With r2SCAN+SOC, we obtain for the (001) surface of YPdGa intermetallic (No. 62) (7.5 Å thick) an electron work function of 3.19 eV.
Calculations on the (0001) Zr3NO surface (No. 148) (15.6 Å thick) with HSE yield an electron work function of 4.11 eV.
With GGA-PBEsol, we obtain for Mg6Ni2Ag (C2/m) a N(E) within ~0.4 eV of EF of 0.442 states/eV per atom.
With MS-PBEl, we obtain for Au2AgPd7Sn2 intermetallic (No. 8) a N(E) within ~0.4 eV of EF of 0.445 states/eV per atom.
Calculations on the (110) surface of FePt4Zn intermetallic (No. 123) (5.8 Å thick) with PBEsol+DMFT yield a largest long-lived d-shell local moment in the paramagnetic state of 3.058 μB and a largest instantaneous d-shell magnetic moment of 3.182 μB.
With PET-MAD-S 1.6 (machine-learned potential), we obtain for ZrMoHfTaC2N2 (No. 12) (remark: doubtful: the cell and its end members may not have kept one structure) a ΔH_mix relative to Zr2HfTaC2N2 (C2/m) and Mo2HfTaC2N2 (C2/m) of -33.66 meV per atom.
Calculations on a neutral K vacancy (8-fold site) in K2P3 (Fddd) (40-atom cell) with r2SCAN+D3(BJ) yield a total spin moment per cell of 1 μB and a maximum local spin moment of 0.064 μB.
With GGA-PBEsol, we obtain for an erbium dopant on a strontium site in cubic SrTiO3 (No. 221) (1 out of 8) (remark: doubtful: the cell's symmetry or starting geometry may have kept it from a lower structure) a mean distance between the dopant and its 12 nearest neighbours of 2.696 angstrom and a per-atom volume change ΔV/V0 of -0.509 %.
Calculations on the (11-20) V4SnC2Se surface (No. 187) (7.7 Å thick) with HISS yield a N(E) within ~0.2 eV of EF of 0.196 states/eV per atom.
Calculations on Hf4Se (I-42d) with optB88-vdW yield a N(E) within ~0.2 eV of EF of 0.357 states/eV per atom.
Calculations on the (100) surface of B19 TiAu (Pmma) (18.4 Å film) with GGA-PBEsol yield a magnetization M of 0.31 μB per atom.
Calculations on the (001) surface of NbRhPt3 intermetallic (No. 63) (3.9 Å thick) with r²SCAN yield a N(E) within ~0.2 eV of EF of 0.863 states/eV per atom.
With GGA-PBEsol, we obtain for the (11-20) surface of Sr3Ca5 intermetallic (No. 166) (4.0 Å thick) (remark: doubtful) a N(E) within ~0.2 eV of EF of 1.734 states/eV per atom.
Calculations on an iron dopant on a rhodium site (next to 2 Cu, 6 Mg and 6 Rh) in Mg5Rh6Cu intermetallic (No. 12) (1 out of 12) with r²SCAN yield a substitutional energy of 0.56 eV.
With r²SCAN, we obtain for the (100) CaIr2SiGe surface (No. 107) (4.1 Å thick) a surface energy per unit area of 1.78 J/m^2.
With GGA-PBEsol, we obtain for Hf2Nb2CN2 (No. 44) (remark: without LO-TO splitting) a highest Γ-point phonon frequency of 632 cm-1.